{"compound": "film of Pt2B(0001) on YNbO4(010)", "method": "r²SCAN+rVV10", "remark": "this method failed a lab check: work of separation", "ideal work of separation (W_sep) [J m⁻²]": 0.79}
{"compound": "GaP(001)/Au2Ga interface", "method": "r2SCAN", "specific interface energy γ_i [J m⁻²]": 0.52}
{"compound": "film of fcc Co(100) on Pd3Te2(010)", "method": "r²SCAN+rVV10", "ideal work of separation (W_sep) [J m⁻²]": 2.45, "shortest interatomic distance across the interface [Å]": 2.49, "work function of Co minus that of Pd3Te2 [eV]": -0.26}
{"compound": "Hf3Si2 on Si(001), with segregated Al", "method": "r²SCAN with HSE06 band edges", "remark": "this method failed its lab check", "n-type Schottky barrier height [eV]": 0.27, "p-type Schottky barrier height [eV]": 0.85}
{"compound": "Mo0.25W0.75Se2/HfNCl van der Waals heterostructure", "method": "r²SCAN+rVV10 with HSE06 band edges", "remark": "this method failed a lab check: barrier for holes", "valence band offset (HfNCl relative to Mo0.25W0.75Se2) [eV]": -2.135}
{"compound": "NaNbO3/AgTaO3 heterojunction, coherently strained to (001)-oriented AgTaO3", "method": "a dielectric-dependent hybrid with spin–orbit coupling", "remark": "this method failed a lab check: barrier for electrons", "conduction band offset (AgTaO3 relative to NaNbO3) [eV]": 0.533}
{"compound": "crystalline W3Mg on amorphous HfSiO4", "method": "r2SCAN", "remark": "a learned potential made the glass", "work function Φ of the detached electrode [eV]": 4.144, "unrelaxed work of adhesion [J m⁻²]": 2.224}
{"compound": "ZnO(0001)/MgEr interface", "method": "r2SCAN", "specific interface energy γ_i [J m⁻²]": -9.29}
{"compound": "film of LiO(10-12) on Mg3NF3(100)", "method": "r²SCAN+rVV10", "ideal work of separation (W_sep) [J m⁻²]": 1.32, "shortest interatomic distance across the interface [Å]": 1.94, "dipole-induced potential shift at the interface [eV]": -0.11}
{"compound": "Bi on InGaAs2(001)", "method": "r²SCAN with HSE06 band edges", "remark": "this method failed a lab check: a barrier's change between two contacts on one III–V crystal; this method failed a lab check: a barrier's change between two nitrides or other such compounds on Si or Ge", "n-type Schottky barrier height [eV]": -0.05, "p-type Schottky barrier height [eV]": 0.57}
{"compound": "I-42d CuInSe2(101) on I-42d ZnSnAs2(101), fit 2", "method": "r²SCAN+rVV10 with dielectric-dependent hybrid r²SCAN band edges", "remark": "this method missed its lab check", "valence band offset (CuInSe2 relative to ZnSnAs2) [eV]": -0.40, "conduction band offset (CuInSe2 relative to ZnSnAs2) [eV]": -0.25}
{"compound": "InP/In0.875Al0.125As0.1875P0.8125 on InP(001)", "method": "HSE06 with spin–orbit coupling", "conduction band offset (In0.875Al0.125As0.1875P0.8125 relative to InP) [eV]": 0.076, "valence band offset (InP relative to In0.875Al0.125As0.1875P0.8125) [eV]": -0.053, "calculated bandgap of InP [eV]": 1.384, "calculated bandgap of In0.875Al0.125As0.1875P0.8125 [eV]": 1.407}
{"compound": "film of YNi2(110) on CaCrO4(101)", "method": "r²SCAN+rVV10", "shortest interatomic distance across the interface [Å]": 1.89, "dipole-induced potential shift at the interface [eV]": -0.18}
{"compound": "GaSb(001)/LaTe interface", "method": "r²SCAN with HSE06 band edges", "remark": "this method failed its lab check", "n-type Schottky barrier height [eV]": 0.52, "p-type Schottky barrier height [eV]": 0.02}
{"compound": "film of Ag3Sn(100) on Sc5Si3(10-10)", "method": "r²SCAN+rVV10", "ideal work of separation (W_sep) [J m⁻²]": 2.38, "shortest interatomic distance across the interface [Å]": 2.53, "work function of Ag3Sn minus that of Sc5Si3 [eV]": 1.37}
{"compound": "TaIr on InP(001)", "method": "r2SCAN", "specific interface energy γ_i [J m⁻²]": 0.90}